Crystal	Space group	System	Theory	Remark	Surface energy [J/m²]
BiInO3	R3c	(11-20) surface, 11.7 Å film	HSE	-	0.96
(110)-oriented B2 ScIr surface	-	6.8 Å thick layer	SCAN+rVV10	doubtful: it includes the strain energy of another functional's geometry	2.37
(001)-oriented PdCu$_{2}$ surface	I4/mmm	13.4 Å thick layer	TM	doubtful: it includes the strain energy of another functional's geometry	2.21
(10$\bar{1}$1)-oriented NiCu surface	R$\bar{3}$m	6.4 Å thick layer	PET-OMat-S (machine-learned potential)	-	1.92
HfNb5C4	C2/m	(100) surface, 19.9 Å film	r²SCAN	-	2.26
(0001)-oriented Fe$_{2}$Co$_{2}$Ge surface	R$\bar{3}$m	4.1 Å thick layer	r²SCAN	-	2.51
(110)-oriented Sc$_{2}$RuNi surface	Fm$\bar{3}$m	6.7 Å thick layer	GGA-PBEsol	-	1.90
BaGaAl	P-6m2	(11-20) surface, 4.4 Å film	r2SCAN+D3(BJ)-ATM	-	0.83
(110)-oriented Bi$_{2}$Pd surface	Fm$\bar{3}$m	14.3 Å thick layer	r2SCAN+SOC	-	0.47
Co2PtNi2	C2/m	(001) surface, 8.1 Å film	HSE	doubtful: it includes the strain energy of another functional's geometry	1.63
(11$\bar{2}$0)-oriented SrUO$_{4}$ surface	R$\bar{3}$m	5.8 Å thick layer	GGA-PBEsol	-	0.95
TiSnSb	Fddd	(010) surface, 12.1 Å film	PET-OMAD-S (machine-learned potential)	-	1.03
Ta3W4Mo2	P-3m1	(10-10) surface, 7.8 Å film	vdW-DF-C09	-	3.89
(010)-oriented Ta$_{5}$Sn surface	Cmmm	20.5 Å thick layer	HSE	doubtful: it includes the strain energy of another functional's geometry	3.19
(10$\bar{1}$0)-oriented Co$_{3}$Ni surface	P6$_{3}$/mmc	8.5 Å thick layer	PET-OMat-S (machine-learned potential)	-	2.29
(010)-oriented Ir$_{2}$Si surface	Pnma	8.0 Å thick layer	GGA-PBEsol	-	2.57
(100)-oriented VRh$_{2}$Pt surface	Ama2	4.3 Å thick layer	HSE	doubtful: it includes the strain energy of another functional's geometry	2.20
RuIr2Co	Cm	(010) surface, 6.7 Å film	GGA-PBEsol	-	3.40
Zr2Ti2C3N	R-3m	(11-20) surface, 6.3 Å film	PET-OMAD-S (machine-learned potential)	-	3.13
(11$\bar{2}$0)-oriented BaPd$_{2}$Ge surface	P6$_{3}$/mmc	4.4 Å thick layer	GGA-PBEsol	-	0.88
(110)-oriented PtNi$_{4}$ surface	I4/m	8.0 Å thick layer	MACE-MPA-0 (machine-learned potential)	-	2.61
(11$\bar{2}$0)-oriented KVSe$_{2}$ surface	P6$_{3}$/mmc	6.9 Å thick layer	WC	doubtful: it includes the strain energy of another functional's geometry	0.45
InGaSb2	Pmc21	(110) surface, 11.6 Å film	MS2	doubtful: it includes the strain energy of another functional's geometry	0.45
(110)-oriented AgAl$_{3}$ surface	P4/nmm	8.1 Å thick layer	PET-MAD-S 1.6 (machine-learned potential)	-	1.14
(010)-oriented YScIn$_{2}$N$_{4}$ surface	P2$_{1}$/m	8.3 Å thick layer	SOGGA	doubtful: it includes the strain energy of another functional's geometry	2.17
(110)-oriented ordered Rb$_{0.5}$K$_{0.5}$Au surface	Amm2	10.0 Å thick layer	DFT-LDA	doubtful: it includes the strain energy of another functional's geometry	0.30
(101)-oriented Ti$_{2}$Rh$_{4}$Ni$_{2}$B surface	I4/mmm	13.2 Å thick layer	r²SCAN	-	2.37
(101)-oriented BaZnTiSe$_{4}$ surface	P4/nbm	9.6 Å thick layer	HSEsol+SOC	doubtful: it includes the strain energy of another functional's geometry	0.46
(100)-oriented Rb$_{4}$GaI$_{5}$ surface	I4	16.9 Å thick layer	r²SCAN	-	0.12
(100)-oriented ZrTaAg surface	P4/nmm	5.1 Å thick layer	PET-OMat-S (machine-learned potential)	-	1.72
(100)-oriented TiPt$_{4}$ surface	Imma	7.9 Å thick layer	HISS	doubtful: it includes the strain energy of another functional's geometry	2.29
(010)-oriented MgAg$_{2}$SiSSe$_{3}$ surface	Cm	16.2 Å thick layer	SCAN+rVV10	doubtful: it includes the strain energy of another functional's geometry	0.55